First-principles data

* otherwise bare amorphous HfO2 slab carrying 2.5 adsorbed HBr per nm², 1.20 nm^2 surface supercell: r2SCAN+rVV10 (remark: a rebuilt layer, which a real surface needn't reach; one patch of a glass that a learned potential made) mean Bader charge before the modification (surface O bonded to 1 H of the added atoms) -1.28 e, mean Bader charge after the modification (surface O bonded to 1 H of the added atoms) -1.31 e, mean length of the intact back bonds to Hf before the modification (surface O bonded to 1 H of the added atoms) 1.979 Å, mean length of the intact back bonds to Hf after the modification (surface O bonded to 1 H of the added atoms) 2.153 Å
* hydroxylated α-Al2O3(0001), with 15.3 bridging OH per nm², after adsorbing 2.9 HCl per nm², 1.37 nm² cell: r2SCAN+rVV10 mean Bader charge before the modification (surface O bonded to 1 H of the added atoms) -1.50 e, mean Bader charge after the modification (surface O bonded to 1 H of the added atoms) -1.42 e, mean length of the intact back bonds to Al before the modification (surface O bonded to 1 H of the added atoms) 1.871 Å, mean length of the intact back bonds to Al after the modification (surface O bonded to 1 H of the added atoms) 1.975 Å
* H adsorbed on clean InP(110), coverage 2.7 nm⁻², 1.47 nm^2 surface supercell: r2SCAN+rVV10 mean Bader charge before the modification (surface P bonded to 1 H of the added atoms) -0.82 e, mean Bader charge after the modification (surface P bonded to 1 H of the added atoms) -0.17 e, mean length of the intact back bonds to In before the modification (surface P bonded to 1 H of the added atoms) 2.528 Å, mean length of the intact back bonds to In after the modification (surface P bonded to 1 H of the added atoms) 2.574 Å
* Si(111), with one H on each top Si atom, after replacing 5.2 H per nm² by I, 1.15 nm² cell: r2SCAN+rVV10 mean Bader charge before the modification (surface Si bonded to 1 I of the added atoms) 0.67 e, mean Bader charge after the modification (surface Si bonded to 1 I of the added atoms) 0.40 e, mean length of the intact back bonds to Si before the modification (surface Si bonded to 1 I of the added atoms) 2.346 Å, mean length of the intact back bonds to Si after the modification (surface Si bonded to 1 I of the added atoms) 2.348 Å
* (10-10)-oriented wurtzite ZnO with H adsorbed on its bare surface to an areal density of 17.9 nm⁻², 1.34 nm^2 surface supercell: r2SCAN+rVV10 (remark: a rebuilt layer, which a real surface needn't reach) mean Bader charge before the modification (lifted surface Zn bonded to 2 H of the added atoms) 1.24 e, mean Bader charge after the modification (lifted surface Zn bonded to 2 H of the added atoms) 1.07 e, mean length of the intact back bonds to O before the modification (lifted surface Zn bonded to 2 H of the added atoms) 1.912 Å, mean length of the intact back bonds to O after the modification (lifted surface Zn bonded to 2 H of the added atoms) 1.953 Å
* initially clean monoclinic ZrO2(-111) with 5.3 O per nm² each replaced by 2 Br, 1.33 nm^2 surface supercell: r2SCAN+rVV10 (remark: a rebuilt layer, which a real surface needn't reach) mean Bader charge before the modification (lifted surface Zr bonded to 3 Br of the added atoms) 2.65 e, mean Bader charge after the modification (lifted surface Zr bonded to 3 Br of the added atoms) 2.37 e, mean length of the intact back bonds to O before the modification (lifted surface Zr bonded to 3 Br of the added atoms) 2.278 Å, mean length of the intact back bonds to O after the modification (lifted surface Zr bonded to 3 Br of the added atoms) 2.094 Å
* otherwise bare amorphous InGaZnO4 slab carrying 6.0 adsorbed HCl per nm², 1.16 nm^2 surface supercell: r2SCAN+rVV10 (remark: a rebuilt layer, which a real surface needn't reach; one patch of a glass that a learned potential made) mean Bader charge before the modification (surface Ga bonded to 1 Cl of the added atoms) 1.93 e, mean Bader charge after the modification (surface Ga bonded to 1 Cl of the added atoms) 1.96 e, mean length of the intact back bonds to O before the modification (surface Ga bonded to 1 Cl of the added atoms) 1.857 Å, mean length of the intact back bonds to O after the modification (surface Ga bonded to 1 Cl of the added atoms) 1.907 Å
* Cl-substituted rutile TiO2(110) (initially bare, 3.5 O/nm² replaced, 2 Cl per O), 1.15 nm^2 surface supercell: r2SCAN+rVV10 (remark: sensitive to the slab's thickness) mean Bader charge before the modification (surface Ti bonded to 1 Cl of the added atoms) 2.33 e, mean Bader charge after the modification (surface Ti bonded to 1 Cl of the added atoms) 2.30 e, mean length of the intact back bonds to O before the modification (surface Ti bonded to 1 Cl of the added atoms) 1.961 Å, mean length of the intact back bonds to O after the modification (surface Ti bonded to 1 Cl of the added atoms) 1.978 Å
* reconstructed fluorinated β-Ga2O3(010) with terminal and bridging F after adsorption of 2.9 HF/nm², 1.37 nm^2 surface supercell: r2SCAN+rVV10 (remark: a rebuilt layer, which a real surface needn't reach) mean Bader charge before the modification (surface Ga bonded to 1 F of the added atoms) 2.06 e, mean Bader charge after the modification (surface Ga bonded to 1 F of the added atoms) 2.10 e, mean length of the intact back bonds to F, O before the modification (surface Ga bonded to 1 F of the added atoms) 1.971 Å, mean length of the intact back bonds to F, O after the modification (surface Ga bonded to 1 F of the added atoms) 1.970 Å
* HBr-covered MgO(100) (2.8 HBr/nm², initially bare), 1.41 nm^2 surface supercell: r2SCAN+rVV10 (remark: a rebuilt layer, which a real surface needn't reach) mean Bader charge before the modification (surface Mg bonded to 1 Br of the added atoms) 1.74 e, mean Bader charge after the modification (surface Mg bonded to 1 Br of the added atoms) 1.74 e, mean length of the intact back bonds to O before the modification (surface Mg bonded to 1 Br of the added atoms) 2.095 Å, mean length of the intact back bonds to O after the modification (surface Mg bonded to 1 Br of the added atoms) 2.137 Å
* HCl-covered AlN(10-10) (9.7 HCl/nm², initially bare), 0.93 nm^2 surface supercell: r2SCAN+rVV10 (remark: a rebuilt layer, which a real surface needn't reach) mean Bader charge before the modification (surface N bonded to 1 H of the added atoms) -2.45 e, mean Bader charge after the modification (surface N bonded to 1 H of the added atoms) -2.07 e, mean length of the intact back bonds to Al before the modification (surface N bonded to 1 H of the added atoms) 1.829 Å, mean length of the intact back bonds to Al after the modification (surface N bonded to 1 H of the added atoms) 1.891 Å
* Br-covered Al(110) at a coverage of 8.9 Br atoms/nm², starting from the clean surface, 0.90 nm^2 surface supercell: r2SCAN+rVV10 (remark: a rebuilt layer, which a real surface needn't reach) mean Bader charge before the modification (lifted surface Al bonded to 4 Br of the added atoms) -0.07 e, mean Bader charge after the modification (lifted surface Al bonded to 4 Br of the added atoms) 2.37 e